r²SCAN+rVV10//rev-vdW-DF2 predicts that the decomposition of NH₃* to NH₂* + H* over Ru(0001) in the presence of coadsorbed cyclopentadienyl (Cp) at 1.9 nm⁻² (1.59 nm² cell) (remark: not checked against measurements) has a reaction energy (each species adsorbed separately) of -0.47 eV. RPBE//rev-vdW-DF2 predicts that the dissociation of adsorbed AlHF₂ into adsorbed AlHF and F on Mo(110) (remark: this method puts whole depositions too far uphill; a bond is so stretched that an adsorbate may be little more than its pieces) has a reaction energy (each species adsorbed separately) of 0.53 eV. HSE06-D3(BJ)//r²SCAN+rVV10 gives the reaction [C2H3O2]* + Hf(MeCp)2Me2 → Me* + [C2H3O2]Hf(MeCp)2Me (Hf(MeCp)2Me2 = dimethylbis(methylcyclopentadienyl)hafnium) at a full inhibitor layer of acetic acid (bound by AcOH + OH* → C2H3O2* + H2O; 3.4 per nm²) on amorphous SiO2 with 4.1 OH per nm² (1.45 nm² cell) (remark: not checked against measurements; one patch of a glass that a learned potential made; the slab has a lower form) a reaction energy (from the separated reactants to the adsorbed products) of -1.45 eV. optB88-vdW//r²SCAN+rVV10 gives the reaction [C2H3O2]* + Hf(MeCp)2Me(OMe) → Me* + [C2H3O2]Hf(MeCp)2(OMe)* (Hf(MeCp)2Me(OMe) = methoxo(methyl)bis(methylcyclopentadienyl)hafnium) at a full inhibitor layer of acetic acid (bound by AcOH → C2H3O2* + ½ H2; 6.7 per nm²), less one molecule per cell, on bare Cu(111) (1.48 nm² cell) (remark: not checked against measurements) a reaction energy (from the separated reactants to the adsorbed products) of -1.14 eV. RPBE//rev-vdW-DF2 gives the elementary step Ir(CH₂CHCH₂)(CO)₃* + O* → Ir(CH₂CHCH₂)(CO)₂* + CO₂* on Ir(111) (remark: this method puts whole depositions too far uphill; a bond is so stretched that an adsorbate may be little more than its pieces; a ligand is bound by another atom than usual) a reaction energy (each species adsorbed separately) of -0.71 eV.